When the N_Se defect in ZnSe (charge -1, defect conc. 1E20 cm-3, w/o free-carrier scattering) is calculated with r²SCAN + T-matrix and Boltzmann transport (remark: this method missed its lab check on dopants that give free carriers), the average mass-only phonon-defect scattering rate at 0.5 THz is 0.017 ns⁻¹, the average mass-only phonon-defect scattering rate at 1 THz is 0.29 ns⁻¹, the average mass-only phonon-defect scattering rate at 1.5 THz is 1.7 ns⁻¹, the average mass-only phonon-defect scattering rate at 2 THz is 7.5 ns⁻¹ and the average mass-only phonon-defect scattering rate at 3 THz is 25 ns⁻¹.

When Au on Ga's site in ZnInGaO4 [R3m] (ordered model, neutral, 1e20 defects/cm³) is calculated with HSE06 (partly with r²SCAN force constants) + T-matrix and Boltzmann transport (remark: the same calculation in r2SCAN missed its lab check; the real, disordered material conducts heat much less well), the average mass-only phonon-defect scattering rate at 1.5 THz is 2.5 ns⁻¹.